First-principles data

gaseous TiCl4(NCMe), name: (acetonitrile)tetrachlorotitanium | ωB97M-V//ωB97X-D3(BJ) (remark: not checked against measurements; unsure, as CCSD(T) disagrees; the ion may have a lower form) | adiabatic electron affinity (the anion is in loosely held pieces) 3.17 eV
gallium vacancy near the interface of SiO2 with the two polar faces of Al0.25Ga0.75N, 5.8 Å deep in Al0.25Ga0.75N, measured from interface 1 (metal-polar (0001) face of Al0.25Ga0.75N against SiO2), 4 N neighbours | TASK (remark: one site in one model; the defect moves or rebonds away from this site; not converged with the cell's size; a broken-symmetry spin state; the same calculation in HSE06 missed its lab check) | transition level above valence band of Al0.25Ga0.75N (+2/0) 0.32 eV
In-Ga-Zn oxide (amorphous, 1:1:2 metal atomic ratio), Zn atom (bonded to 4 O; 3.52 Å from the defect) at an O vacancy holding one H (charge -1; as H on metal; the missing O was bonded to 1 In, 1 Ga and 2 Zn; nearest metals In at 2.0 Å, Zn at 2.0 Å, Zn at 2.1 Å, Ga at 2.2 Å and Zn at 3.4 Å) | HSE06 on r2SCAN geometries (remark: such values missed their lab check; a learned potential made the glass; metals trap two of the electrons, and in HSE06 such forms are almost never as stable as charge +1) | quadrupole coupling C_Q of ⁶⁷Zn 16.3 MHz
insertion channel of the gas-phase GeH2 + BCl3 reaction leading to BCl2GeH2Cl | collision theory for hard spheres 5 Å across (remark: not checked against measurements; no saddle was found, and the real rate may be far lower; may be far slower at low pressure; a second search found a slower path, over a saddle) | log10 of an upper bound on the rate constant in cm³ molecule⁻¹ s⁻¹ (100 °C, high-pressure limit) -9.5 | log10 of an upper bound on the rate constant in cm³ molecule⁻¹ s⁻¹ (200 °C, high-pressure limit) -9.4 | log10 of an upper bound on the rate constant in cm³ molecule⁻¹ s⁻¹ (300 °C, high-pressure limit) -9.4 | log10 of an upper bound on the rate constant in cm³ molecule⁻¹ s⁻¹ (400 °C, high-pressure limit) -9.4
splitting of surface-bound PF into adsorbed fluorine and phosphorus atoms on Al-terminated NiAl(100) | r2SCAN+rVV10//rev-vdW-DF2 (remark: not checked against measurements) | reaction energy (each species adsorbed separately) -1.99 eV
transition state of the gas-phase ligand exchange Ru(CH2CHCH2)2(cod) + SiH3N(CH3)2 → Ru(CH2CHCH2)(N(CH3)2)(cod) + SiH3CH2CHCH2, singlet path; cod: 1,5-cyclooctadiene | ωB97X-D3(BJ) | Ru-C distance (breaking bond) 2.48 Å | Ru-C Mayer bond order (breaking bond) 0.29 | Si-N distance (breaking bond) 1.91 Å | Si-N Mayer bond order (breaking bond) 0.64 | Ru-N distance (forming bond) 2.20 Å | Ru-N Mayer bond order (forming bond) 0.35
(-111) crystal plane of beta-phase ZrF4, as a surface, ligand transfer F* + AlCl(CH3)2 → CH3* + AlFCl(CH3), which hands CH3 to a top Zr atom (originally bonded to 6 F), in-plane supercell area: 1.80 nm2 | rev-vdW-DF2//r2SCAN+rVV10 (remark: r2SCAN+rVV10 missed its lab check on barriers; a higher saddle may lie on the way; a lower path may exist; the barrier may be largely the molecule's release from another site) | activation barrier (from the adsorbed state) 0.58 eV | transition-state energy (relative to the separated reactants) -0.45 eV | reverse barrier (from the adsorbed products) 0.45 eV
cubic intermetallic RuAl (Pm-3m), Ti randomly substituted for Al, Al-site fraction 12%, overall site fraction 6.1/100 | PBEsol | shortest distance from Ti to the nearest Ti 3.02 Å | shortest distance from Ti to the nearest Al 2.93 Å | shortest distance from Ti to the nearest Ru 2.56 Å | shortest distance from Al to the nearest Al 2.95 Å | shortest distance from Al to the nearest Ru 2.56 Å | shortest distance from Ru to the nearest Ru 2.93 Å
phosphorus-doped 2H-MoS2 (P63/mmc) at a doping level of 5.8×10²⁰ atoms/cm³ (1.56% S-site substitution), bulk layered material, ordered neutral dopants, lattice constants fixed at pristine r2SCAN+rVV10 values, SOC neglected | HSE06 on r2SCAN+rVV10 geometries (remark: not checked against measurements) | band velocity relative to the undoped band's (corrected for the array's band folding, at the Fermi surface) 0.98 | spectral weight kept by the unfolded band (at the Fermi surface) 78 % | share of the band on P (at the Fermi surface) 5.9 % | share of the band on the replaced atom before doping (at the Fermi surface) 0.5 %
the reaction Ru(MeCp)2* → Ru(MeCp)* + (MeCp)* on Ru(0001) precovered with 7.5 O per nm², 1.59 nm² cell | rev-vdW-DF2 (remark: this method missed its lab check on clean surfaces' barriers; DFT didn't follow the whole path) | activation barrier from the adsorbed reactant 1.92 eV | energy of the transition state relative to the gas-phase reactant 0.54 eV
transition state of the gas-phase ligand exchange Sn(N(CH3)2)4 + Zn(C2H5)2 → Sn(N(CH3)2)3(C2H5) + Zn(N(CH3)2)(C2H5), S = 0 pathway | ωB97X-D3(BJ) | Sn-N distance (breaking bond) 2.12 Å | Sn-N Mayer bond order (breaking bond) 0.59 | Zn-C distance (breaking bond) 2.18 Å | Zn-C Mayer bond order (breaking bond) 0.53 | Sn-C distance (forming bond) 2.66 Å | Sn-C Mayer bond order (forming bond) 0.48
BiSbTe3 (P2/m), Ge on Te's site, an ordered alloy, on the 2n site with 1 Sb + 2 Bi neighbours at a mean 3.04 Å | r2SCAN+rVV10 | distance from the Ge atom to its nearest neighbour, Sb (charge 0) 2.79 Å | displacement of the Ge atom from the lattice site (charge 0) 0.30 Å | distance from the Ge atom to its nearest neighbour, Sb (charge -2) 2.78 Å | displacement of the Ge atom from the lattice site (charge -2) 0.23 Å
bixbyite In2O3, pair made of a substitutional molybdenum impurity at the indium site and a substitutional zinc impurity at the indium site, defect charge +2, In site with CN = 6, host d(In–O) = 2.13–2.23 Å | r2SCAN | Bader charge of O (one atom 1.4 Å from the defect's centre) -1.07 e | Bader charge of O (one atom 1.6 Å from the defect's centre) -1.19 e | Bader charge of O (one atom 2.5 Å from the defect's centre) -1.14 e | Bader charge of O (one atom 2.6 Å from the defect's centre) -1.26 e | Bader charge of O (one atom 2.7 Å from the defect's centre) -1.26 e | Bader charge of O (one atom 2.9 Å from the defect's centre) -1.27 e
bare TiN(100), one impact of a neutral 25 eV Ar atom, incident along the normal, aimed at a point 0.1 Å from the highest atom, which is N, on a line that passes 0.10 Å from N at the top and 0.10 Å from Ti 2.2 Å below the top, slab at 0 K, depths below the host's highest atom, negative above it | r2SCAN molecular dynamics (remark: one trajectory, not a mean) | kinetic energy of the projectile (at 54.3 fs) 2.83 eV | kinetic energy of the projectile (at 70.4 fs) 3.90 eV | kinetic energy of the projectile (at 83.9 fs) 4.29 eV | kinetic energy of the projectile (at 97.6 fs) 4.43 eV | kinetic energy of the projectile (at 124 fs) 4.44 eV | kinetic energy of the projectile (at 138.6 fs) 4.43 eV
monoclinic ordered Sc0.125Al0.875N (Cm), substitutional lead impurity at the aluminum site, ordered compound, not a random alloy, Wyckoff site 2a, 4 × N at d_avg = 1.91 Å | r2SCAN | unpaired electrons (charge +1) 0.0 | unpaired electrons (charge 0) 1 | unpaired electrons (charge -1) 0.0 | unpaired electrons (charge -2) 1 | local moment on the Pb atom (charge 0, in its PAW sphere) 0.14 μB | local moment on the Pb atom (charge -2, in its PAW sphere) 0.15 μB
ordered Hf0.5Zr0.5O2 (Pc), pair made of a substitutional lanthanum impurity at the zirconium site and an oxygen vacancy defect, polar orthorhombic phase, Hf and Zr in alternate (001) planes, charge +1, on the O site with 2 Zr at 2.04 to 2.16 Å and 1 Hf at 2.13 Å, atom: Hf with 6 O at 2.02 to 2.15 Å, 2.4 Å from the defect | PBEsol ΔSCF on r2SCAN geometries (remark: such values missed their lab check, which had only other elements; the frozen core may make Hf's shifts 10 to 20% too large) | core-level Hf 4f binding-energy shift (relative to the perfect crystal) 0.17 eV